[r2SCAN] Ag_i in amorphous Zn2SiO4, q = +1, average of the lowest-energy sites of the cells (remark: a learned potential made the glass): Bader charge of Ag = 0.68 e, net spin moment = 0.0 μB
[r2SCAN] isolated Ag atom dissolved in a-SiOC (9% C, no H), net charge +1, mean of the cells (remark: the glass is a bond-switching model): Bader charge of Ag (at the start of migration) = 0.76 e, net spin moment (at the start of migration) = 0.0 μB, distance from Ag to its nearest atom (at the start of migration) = 2.38 Å, strain energy of the glass (at the start of migration) = 0.29 eV
[r2SCAN] cubic NiSi2 in Fm-3m, no. 225, silver interstitial migration: Bader charge of Ag (at the transition state) = -0.27 e, magnetic moment of Ag (at the transition state) = 0 μB, relaxation volume (at the transition state) = 22.7 Å³, shortest Ag-Si distance (at the transition state) = 2.39 Å, shortest Ag-Ni distance (at the transition state) = 2.52 Å
[r2SCAN] an extra Ag atom in borosilicate glass with four B to 15 Si, charge 0, mean over cells (remark: the glass is a bond-switching model): Bader charge of Ag (at the start of migration) = 0.09 e, net spin moment (at the start of migration) = 1 μB, distance from Ag to its nearest atom (at the start of migration) = 3.26 Å, strain energy of the glass (at the start of migration) = 0.01 eV
[r2SCAN] hexagonal B2Ta in P6/mmm, no. 191, silver diffusing by the vacancy mechanism, substituting for Ta, as a complex with a vacant Ta site: Bader charge of Ag (in the lowest state) = 0.21 e, magnetic moment of Ag (in the lowest state) = 0 μB, relaxation volume (in the lowest state) = 0.3 Å³, shortest Ag-B distance (in the lowest state) = 2.16 Å
[r2SCAN] cubic W in Pm-3n, no. 223, silver interstitial migration: Bader charge of Ag (in the lowest state) = -0.89 e, magnetic moment of Ag (in the lowest state) = 0 μB, relaxation volume (in the lowest state) = 23.4 Å³, shortest Ag-W distance (in the lowest state) = 2.36 Å
[r2SCAN] Ag on Ta's site in amorphous Ta39Al14N47, mean over sites (remark: a learned potential made the glass): Bader charge of Ag = -0.07 e, Bader volume of Ag = 17.2 Å³, magnetic moment of Ag = 0 μB, distance from Ag to its nearest atom = 2.24 Å
[r2SCAN] interstitial Ag atom in porous organosilicate glass (SiCOH) with two methyls per three Si atoms, q = 0, average of the lowest-energy sites of the cells (remark: the glass is a bond-switching model): Bader charge of Ag = 0.07 e, net spin moment = 1 μB
[r2SCAN] an extra Ag atom in hydrogenated amorphous silicon nitride (SiN:H) with 20% H, charge +1, mean over cells (remark: the glass is a bond-switching model): Bader charge of Ag (at the transition state of migration) = 0.57 e, net spin moment (at the transition state of migration) = 0.0 μB, distance from Ag to its nearest atom (at the transition state of migration) = 1.83 Å, strain energy of the glass (at the transition state of migration) = 0.83 eV
[r2SCAN] Pd2Si in P-62m, Ag migration by the vacancy mechanism, on Pd's site, paired with a vacancy of Pd: Bader charge of Ag (at the transition state) = 0.04 e, magnetic moment of Ag (at the transition state) = 0 μB, relaxation volume (at the transition state) = 6.4 Å³, shortest Ag-Si distance (at the transition state) = 2.57 Å, shortest Ag-Pd distance (at the transition state) = 2.78 Å